Simulation summary

formula, space group, case, functional, calculated electronic band gap [eV]
orthorhombic MgSc2In, No. 63, -, HSEsol, 0.00
monoclinic Hg2SnTe2Se2, No. 3, at p = 6 GPa, hybrid DFT (HSE06), 0.72